According to r2SCAN meta-GGA, tetragonal SrPdRhGe₂ (I-4m2) has a formation energy from the elements of -0.75 eV per atom. According to r2SCAN meta-GGA, orthorhombic AgScSnS₄ (Imma) has a formation energy from the elements of -1.07 eV per atom. According to r²SCAN+D3(BJ), monoclinic P₂Te₃ (C2/m) has a formation energy from the elements of 0.14 eV per atom. According to HSE06 hybrid DFT, trigonal NbMoSe₃Te (P3m1) (remark: doubtful: it includes the strain energy of another functional's geometry) has a formation energy from the elements of -0.72 eV per atom. At the MACE-MPA-0+D3(BJ) (machine-learned potential) level, HfSn2S3Se3 (R3) shows a formation energy from the elements of -0.78 eV per atom. At the DFT-LDA level, trigonal K₃ClBr₂ (P-3m1) shows a formation energy from the elements of -2.19 eV per atom. At the DFT (PBEsol) level, cubic Cs₂ZnPbCl₆ (Fm-3m) shows a formation energy from the elements of -1.56 eV per atom. According to SevenNet-0+D3(BJ) (machine-learned potential), SbS2 (C2/m) has a formation energy from the elements of -0.33 eV per atom. According to r2SCAN meta-GGA, Ru2GeO (R3m) has a formation energy from the elements of -0.17 eV per atom. According to r2SCAN meta-GGA, Ca3MgO4 (Cmmm) has a formation energy from the elements of -3.07 eV per atom. According to r2SCAN meta-GGA, Sr2Pd3 (Immm) has a formation energy from the elements of -0.63 eV per atom. At the DFT-LDA level, rhombohedral Mg₂SiGeSe₆ (R3) shows a formation energy from the elements of -0.54 eV per atom. According to DFT-LDA, In2HfBr6 (C2/m) (remark: doubtful: it includes the strain energy of another functional's geometry) has a formation energy from the elements of -1.46 eV per atom. According to PET-MAD-S 1.6 (machine-learned potential), monoclinic Ca₂HfZrSb₃P (Pm) has a formation energy from the elements of -1.04 eV per atom. According to DFT-LDA, triclinic Mg₂PbGePAs₃ (P1) (remark: doubtful: it includes the strain energy of another functional's geometry) has a formation energy from the elements of -0.18 eV per atom. At the PET-OMat-S (machine-learned potential) level, monoclinic Li₂YScSe₂S₂ (P2/m) shows a formation energy from the elements of -1.73 eV per atom. According to DFT (PBEsol), orthorhombic SrAg₂PbGe (Imm2) has a formation energy from the elements of -0.27 eV per atom. At the HSE06 hybrid DFT level, rhombohedral HfV₂C₂ (R-3m) shows a formation energy from the elements of -0.68 eV per atom. At the PBEsol+D3(BJ) level, Al2PBi (I-42d) shows a formation energy from the elements of -0.13 eV per atom. At the optB88-vdW level, AgPF6 (Fm-3m) shows a formation energy from the elements of -2.15 eV per atom. At the AM05 level, tetragonal Ca₄GeSe₅ (I4) (remark: doubtful: it includes the strain energy of another functional's geometry) shows a formation energy from the elements of -1.63 eV per atom. At the r²SCAN+D3(BJ)-ATM level, ScIn2AlO6 (C2/m) shows a formation energy from the elements of -2.63 eV per atom. According to rev-vdW-DF2, orthorhombic Au₄CuAl (Cmmm) (remark: doubtful: it includes the strain energy of another functional's geometry) has a formation energy from the elements of -0.21 eV per atom. According to MACE-MPA-0 (machine-learned potential), tetragonal NaGaGeO₄ (I-4) has a formation energy from the elements of -1.97 eV per atom. According to DFT-LDA, GaVO4 (C2/m) (remark: doubtful: it includes the strain energy of another functional's geometry) has a formation energy from the elements of -2.46 eV per atom. At the HSE06 hybrid DFT level, trigonal PtZr₂S₃Se₃ (P3m1) (remark: doubtful: it includes the strain energy of another functional's geometry) shows a formation energy from the elements of -1.23 eV per atom. At the r²SCAN+rVV10 level, Y3CoAl3Si2 (P-62m) shows a formation energy from the elements of -0.75 eV per atom. At the DFT (PBEsol) level, orthorhombic CsLuGaF₇ (Amm2) shows a formation energy from the elements of -3.19 eV per atom. According to GAM, tetragonal Hf₂CN (P4/nmm) has a formation energy from the elements of -0.74 eV per atom. According to r2SCAN meta-GGA, Tl3AsO4 (P63) has a formation energy from the elements of -1.19 eV per atom. According to DFT (PBEsol), monoclinic Rb₂LaBiTe₄ (P2/m) has a formation energy from the elements of -1.01 eV per atom. At the r²SCAN+D3(BJ)-ATM level, tetragonal SrMoSe₄ (I4₁/a) shows a formation energy from the elements of -0.92 eV per atom.